Computed values

monoclinic CoFePd4Pt10 in C2/m by HSE12s → net magnetization 0.70 Bohr magnetons per atom
trigonal F6MoNaRb in P312 by r²SCAN → net magnetization 0.22 Bohr magnetons per atom
tetragonal Co2FePd in P4/mmm, on the lattice of FeCo2Ni by PBEsol → net magnetization 1.48 Bohr magnetons per atom
tetragonal PdSb2U in P4/nmm by r²SCAN → net magnetization 0.00 Bohr magnetons per atom
monoclinic MoPt2Se6 in C2/m by r2SCAN+rVV10 → net magnetization 0.24 Bohr magnetons per atom
tetragonal Pb2FeTaO6 (lead iron tantalate) in P4/mmm by r²SCAN (remark: not the ground state) → net magnetization 0.48 Bohr magnetons per atom
monoclinic Fe5Ga in C2/m, spins ferromagnetic by HSEsol → net magnetization 2.28 Bohr magnetons per atom
rhombohedral Fe3Ni3Pt2 in R3m by PBEsol → net magnetization 1.30 Bohr magnetons per atom
tetragonal F4Rb2V in I4/mmm, spins parallel by LDA → net magnetization 0.43 Bohr magnetons per atom
monoclinic MoS8Ti2Zr in P2/m, -2.25% uniaxial strain along [100] by r2SCAN+rVV10 → net magnetization 0.14 Bohr magnetons per atom
monoclinic CrHf2Si2 in C2/m by SOGGA → net magnetization 0.15 Bohr magnetons per atom
hexagonal Co4FePt in P6/mmm, +1.5% shear strain between [0001] and [11-20] by HSE06 → net magnetization 1.88 Bohr magnetons per atom
L12 FePt3, +1.6% uniaxial strain along [111] by PBEsol+SOC (remark: not the ground state) → net magnetization 1.06 Bohr magnetons per atom [observed: unstrained FePt3 (disordered, Fm-3m): saturation moment per atom = 1 μB (disordered by plastic deformation, 24.9 at.% Fe)]
rhombohedral BiCrSe2 in R-3m, on the lattice of CrBiS2 by r²SCAN → net magnetization 0.00 Bohr magnetons per atom
tetragonal FeGe2 (iron digermanide) in I4/mcm, +1.5% uniaxial strain along [001], other dimensions held by r²SCAN → net magnetization 0.58 Bohr magnetons per atom
monoclinic MnNiSi2Sr in C2, on the lattice of SrMnNiGe2 by r²SCAN → net magnetization 0.52 Bohr magnetons per atom